First-principles data

1. MoWSeTe$_3$, 2D sheet: HISS (remark: doubtful) valence band maximum below the vacuum level 5.52 eV
2. CeOsSi3 (space group I4mm): rVV10 density of states N(E) averaged over approximately E$_F$ ± 0.4 eV 1.616 states/eV per atom
3. NbFeNiGa (space group I-4m2), Pt substituting for Fe, 1 in 8: DFT-PBEsol density of states N(E) averaged over approximately E$_F$ ± 0.4 eV 0.751 states/eV per atom
4. Pt2Ni (space group I4/mmm), (001) surface, 5.5 Å film: rVV10 vacuum work function 5.72 eV
5. Y3Ag3Al8 (space group C2/m), Si substituting for Al (5-fold site), 1 in 16: r²SCAN+D3(BJ) substitutional energy 0.18 eV
6. TiZrSe$_3$Te (space group P3m1): vdW-DF2 (remark: doubtful) density of states N(E) averaged over approximately E$_F$ ± 0.4 eV 0.307 states/eV per atom
7. AlIn$_2$PSb$_2$ (space group Pm): DFT-PBEsol V/N 29.2 Å3/atom
8. NiRuTa$_2$Si$_2$ (space group R3m), (11$\bar{2}$0) face, 8.1 Å thick: DFT-r2SCAN (remark: doubtful: the gap is so narrow that the bands may be crossed or inverted) theoretical smallest direct gap 0.095 eV
9. Li2TaO3 (space group Fddd): DFT-r2SCAN lattice parameter a 6.142 angstrom, length of lattice vector b 8.515 angstrom, lattice parameter c 17.51 angstrom
10. ZrSc$_3$O$_6$ (space group P2$_1$/m): TM density of states N(E) averaged over approximately E$_F$ ± 0.4 eV 0.105 states/eV per atom
11. AlGa$_2$N$_3$ (space group P$\bar{4}$m2), carbon at the nitrogen position (C$_\text{N}$) (site 1 of 3), site fraction 1/24: PBEsol+D3 theoretical occupied-unoccupied gap 0.000 eV
12. SnVS$_4$ (space group P2$_1$/c), (001) face, 12.4 Å thick: DFT-PBEsol average nearest-neighbor distance ⟨d$_{NN}$⟩ 2.262 angstrom, film thickness (nucleus to nucleus) 12.28 angstrom, shortest interatomic distance 2.092 angstrom
13. IrGa4Al (space group I4/mcm): DFT-HSE06 bulk modulus B$_0$ 110 GPa
14. 9R Li, (0001) face, 5.0 Å thick: r²SCAN+D4 (remark: doubtful: it includes the strain energy of another functional's geometry) surface energy 0.53 J/m^2
15. Co$_2$Mo (space group Cmcm), (001) face, 8.2 Å thick: WC net magnetization 0.27 μB per atom
16. AlGa$_7$Se$_7$S (space group P3m1), neutral aluminum-on-gallium antisite (Al$_\text{Ga}$) (site 4 of 7), cell size N$_{atoms}$ = 48: DD-PBE0 theoretical largest spacing between adjacent energy levels near the Fermi level 1.858 eV, theoretical occupied-unoccupied gap 1.858 eV
17. Ni$_5$Ge (space group Cmmm), (100) face, 10.6 Å thick: DFT-HSE06 (remark: doubtful: the run may have ended in a false, metastable or unconverged electronic or spin state) vacuum work function 4.55 eV
18. Ge (space group P42/mnm), (001) surface, 10.0 Å film, hydrogen-capped: DFT-r2SCAN valence band maximum below the vacuum level 5.18 eV
19. Cu2Ge3O8 (space group C2/m): DFT-PBEsol (remark: not the ground state) maximum atom-resolved spin moment 0.626 μB
20. ordered InP$_{0.5}$Sb$_{0.5}$ (space group Amm2): DFT-HSE06 density of states N(E) averaged over approximately E$_F$ ± 0.4 eV 0.328 states/eV per atom
21. Co$_3$B (space group Pnma), (100) face, 7.6 Å thick: DFT-PBEsol vacuum work function 4.81 eV
22. NiPt$_3$ (space group I4/mmm), (100) face, 3.8 Å thick: DFT-r2SCAN (remark: doubtful: it includes the strain energy of another functional's geometry) surface energy 2.08 J/m^2
23. MnNb$_5$ (space group P4/mmm): DFT-HSE06 (remark: doubtful: it includes the strain energy of another functional's geometry) formation energy 0.24 eV atom⁻¹
24. Si$_3$C (space group P$\bar{6}$m2), (11$\bar{2}$0) face, 6.8 Å thick: DFT-HSE06 theoretical electronic band gap 0.69 eV